{"compound": "CoNi₂Pt₃ (100)", "space_group": "C2/m", "system": "19.4 Å film", "method": "PBEsol+SOC", "work function [eV]": 5.35}
{"compound": "BaLa₂O₅Zn", "space_group": "I4/mcm", "system": "calcium atom occupying a barium lattice site, 1 in 4", "method": "LDA", "remark": "doubtful: it includes the strain energy of another functional's geometry", "substitution energy [eV]": 0.75}
{"compound": "Ga₃MnY₂", "space_group": "P6₃/mmc", "system": "copper atom occupying a manganese lattice site, 25% Cu", "method": "TM", "remark": "doubtful", "density of states within about 0.4 eV of the Fermi level [states/eV per atom]": 0.740, "spin polarisation near the Fermi level [%]": -4.45, "net spin moment of the cell [μB]": 2.729, "largest spin moment on one atom [μB]": 3.082}
{"compound": "AuCu₅La₂", "space_group": "Amm2", "method": "PBEsol", "bulk modulus [GPa]": 83}
{"compound": "AsB₃P₂ (112̄0)", "space_group": "P3m1", "system": "9.8 Å film", "method": "HSE06", "ionization energy [eV]": 5.90}
{"compound": "AgCs₂NbS₄ (010)", "space_group": "Fddd", "system": "17.6 Å film", "method": "r2SCAN", "surface energy [J/m²]": 0.23}
{"compound": "Au₂Nb", "space_group": "P6/mmm", "system": "platinum atom occupying a gold lattice site, 3.12% Pt", "method": "r2SCAN", "lattice constant a [Å]": 4.653, "lattice constant c [Å]": 2.747, "mean distance from the doped site to its 11 nearest neighbours [Å]": 2.843, "change in volume per atom [%]": -0.225}
{"compound": "Mn₃O₄Rb₂", "space_group": "P1̄", "system": "zinc atom occupying a manganese lattice site (site 2 of 2), 1 in 12", "method": "r2SCAN+rVV10", "remark": "not the ground state", "substitution energy [eV]": 0.30}
{"compound": "AcYTl2Se4", "space_group": "P2/m", "system": "neutral Tl-on-Ac antisite, 32-atom cell, from the pure elements", "method": "LDA", "formation energy [eV]": 4.88}
{"compound": "Al₂AsIn₃N₄", "space_group": "R3m", "method": "HSE06", "remark": "doubtful: it includes the strain energy of another functional's geometry", "formation energy [eV per atom]": -0.25}
{"compound": "Ge₃Ru₄Ti", "space_group": "I4/mmm", "method": "r2SCAN+SOC", "calculated band gap [eV]": 0.00}
{"compound": "InSe₂Y", "space_group": "R3̄m", "system": "neutral vacant selenium site, 28-atom cell", "method": "r2SCAN", "mean outward shift of the defect site's first shell of neighbours [Å]": -0.409, "largest shift of a host atom [Å]": 0.927}
{"compound": "Ca₂N₃V", "space_group": "Cmc2₁", "method": "HSE06", "calculated widest gap near the Fermi level [eV]": 2.983, "calculated gap between filled and empty levels [eV]": 2.983}
{"compound": "In2SnTeO8", "space_group": "Cmmm", "system": "(100) surface, 10.0 Å film", "method": "r2SCAN+D3(BJ)-ATM", "work function [eV]": 7.36}
{"compound": "PoSc (112̄0)", "space_group": "P6₃/mmc", "system": "8.0 Å film", "method": "sX-LDA", "remark": "doubtful: the gap is so narrow that the bands may be crossed or inverted", "calculated smallest direct gap [eV]": 0.258}
{"compound": "La₅NS₄ (110)", "space_group": "I4/mmm", "system": "11.5 Å film", "method": "r2SCAN", "work function [eV]": 1.84}
{"compound": "Sc2Pd2Sn", "space_group": "P4/mbm", "system": "(100) surface, 7.5 Å film", "method": "HSE06", "density of states within about 0.2 eV of the Fermi level [states/eV per atom]": 0.353}
{"compound": "Ta3Ru2Al", "space_group": "P4/mmm", "system": "neutral Ta vacancy (next to 4 Al, 4 Ru and 4 Ta), 24-atom cell", "method": "HSE06", "density of states within about 0.4 eV of the Fermi level [states/eV per atom]": 0.468}
{"compound": "Ga₂Pd₃SnSr₃", "space_group": "Amm2", "method": "HSE06", "calculated band gap [eV]": 0.00}
{"compound": "AsIrTe", "space_group": "P2₁3", "system": "neutral iridium-on-arsenic antisite, 48-atom cell", "method": "r2SCAN+rVV10", "calculated widest gap near the Fermi level [eV]": 1.056, "calculated gap between filled and empty levels [eV]": 1.056}
{"compound": "BiIn₃Se₆ (010)", "space_group": "P2₁/m", "system": "8.3 Å film", "method": "HSE06", "calculated smallest direct gap [eV]": 2.449}
{"compound": "Co₄InS₈", "space_group": "F4̄3m", "method": "PET-OMat-S (machine-learned potential)", "bulk modulus [GPa]": 67}
{"compound": "Ca₅Sn₁₀Sr", "space_group": "Amm2", "method": "r2SCAN", "mean distance from Ca to its 9 nearest neighbours [Å]": 3.421}
{"compound": "CrH₆Na₃", "space_group": "R3̄", "method": "DD-RSH-CAM", "calculated widest gap near the Fermi level [eV]": 6.588, "calculated gap between filled and empty levels [eV]": 6.588, "largest spin moment on one atom [μB]": 3.147}